## Sr2OTe [R-3m]
r²SCAN results
average electron effective mass: 0.44 m_0

## WMo3Te8 [Imm2], -0.75% uniaxial strain along [001]
rVV10 results
remark: doubtful
average electron effective mass: 0.52 m_0

## TiZrGe2O8 [I-4m2], lattice fixed to that of HfZrGe2O8
PBEsol results
remark: doubtful
average electron effective mass: 3.62 m_0

## YAlO3 [R-3c]
r²SCAN results
average electron effective mass: 1.01 m_0

## ordered Ge0.75Si0.25O2 [Cmmm], (100) biaxial strain, ε = +0.5%
PBE results
average electron effective mass: 0.25 m_0

## In2GaAlO6 [R3], uniaxially strained by +1% along [0001]
mBJ results
average electron effective mass: 0.33 m_0

## ordered Hf0.5Zr0.5O2 [Pc]
PBE results
average electron effective mass: 2.00 m_0

## kappa-Al2O3, +2.4% biaxial strain parallel to (010), zero out-of-plane strain
PBE results
average electron effective mass: 0.35 m_0

## K3Ca2Cl7 [I4/mmm]
mBJ results
average electron effective mass: 1.02 m_0

## BaSrHfZrO6 [F-43m]
PBE results
average electron effective mass: 0.50 m_0

## CaTiO2S [P4/mmm]
PBEsol results
average electron effective mass: 0.43 m_0

## BaPb7Zn4S12 [Pm]
LDA results
average electron effective mass: 0.28 m_0

## Sc4GeO8 [C2/m]
r²SCAN results
average electron effective mass: 0.89 m_0

## LaScSi2O7 [C2], (010) biaxial strain, ε = +0.8%
r²SCAN results
average electron effective mass: 2.13 m_0

## Sr2ZrSnO6 [I4/m]
PBE results
average electron effective mass: 0.50 m_0

## Cs2Y2S3O [Pm]
PBEsol results
average electron effective mass: 0.49 m_0

## MgPbO2 [P4mm], on the lattice of MgSnO2
LDA results
average electron effective mass: 0.36 m_0

## Pb2BiTaO6 [Pmm2]
rev-vdW-DF2 results
average electron effective mass: 0.54 m_0

## La3Si2N3O4 [I-4m2]
r²SCAN results
average electron effective mass: 0.51 m_0

## Cu2InGaO4 [P-3m1]
PBEsol results
average electron effective mass: 0.45 m_0

## ZnGeO2 [Cm], lattice fixed to that of SnGeO2
LDA results
remark: doubtful: the gap is so narrow that the bands may be inverted
average electron effective mass: 0.17 m_0

## MgCdZn2O4 [Pm]
PBE results
average electron effective mass: 0.17 m_0

## CsRbIn2BrCl5 [Imm2]
PBEsol results
average electron effective mass: 0.28 m_0

## InAl5N6 [Cm]
r²SCAN results
average electron effective mass: 0.30 m_0

## CuInCl4 [C2/m]
LDA results
average electron effective mass: 0.50 m_0

## Mg5ZnO6 [P31m], (10-10) biaxial strain, ε = +3%
r²SCAN results
average electron effective mass: 0.34 m_0

## MgHgZn2Te4 [P-4m2], uniaxially strained by -0.75% along [100]
r²SCAN results
average electron effective mass: 0.11 m_0

## ordered Zr0.5Ti0.5O2 [P-4m2], pressurized to 6 GPa
PBEsol results
remark: doubtful
average electron effective mass: 1.00 m_0

## Ca2ZrTiO6 [Pmm2]
r²SCAN results
remark: doubtful
average electron effective mass: 1.07 m_0

## SrHfTa2O8 [Cm], (001) biaxial strain, ε = +1.5%
PBEsol results
average electron effective mass: 1.17 m_0

## ScBi2GaO6 [R-3]
PBEsol results
remark: doubtful
average electron effective mass: 0.53 m_0

## GaS [P63mc], +2.25% shear strain between [1-100] and [11-20]
PBE+D3(BJ) results
average electron effective mass: 0.47 m_0